Simulation summary

TASK predicts that an N dangling bond (backed by two Si) with Se in place of the N near the interface of SiO2 on Si3N4 (distance from interface 1 into the amorphous Si3N4: 4.4 Å) (remark: one site in one model; shallow levels aren't counted) has an equilibrium trap charge state with EF at Ev of a-Si3N4 of 1 e and a stable charge state with the Fermi level at the conduction band minimum of a-Si3N4 of 0.00 e.
hybrid DFT (HSE06) gives interstitial hydrogen near the interface between amorphous Al2O3 and the underlying amorphous Si3N4 (within amorphous Si3N4, 2.3 Å off interface 2, attached to 1 N in charge state q = +1, to 1 Al and 1 Si in charge state q = -1) (remark: one site in one model; shallow levels aren't counted; its depth differs with its charge) an equilibrium trap charge state with EF at Ev of a-Si3N4 of 1 e and a stable charge state with the Fermi level at the conduction band minimum of a-Si3N4 of -1 e.